Simulation summary

When a hydroxyl's O at interstitial H (charge +1) in amorphous 3:2:1 indium-gallium-zinc oxide is calculated with LAK ΔSCF on r2SCAN geometries (remark: a learned potential made the glass; without the cell's charged background, about 0.2 eV higher per unit of positive charge; some sites include a lasting rearrangement of the glass), the O 1s XPS binding energy shift from the oxygen average of the defect-free film, mean of the 4 sites coordinated to 2 In and 1 Zn is 1.43 eV and the O 1s XPS binding energy shift from the oxygen average of the defect-free film, mean of the 5 sites coordinated to 1 In and 1 Ga is 1.68 eV.